Crystal  Case  Method  Remark  Binding energy to the surface (negative if bound) [eV]
octafluorocyclobutane adsorbed on amorphous SiO2 with 4.1 OH per nm²  intact molecule, surface coverage 0.69 nm^-2  rev-vdW-DF2//r2SCAN+rVV10  the same calculation in r2SCAN+rVV10 missed its lab check; one small patch, and a learned potential made the glass; the surface is metastable, as it has a lower form  -0.47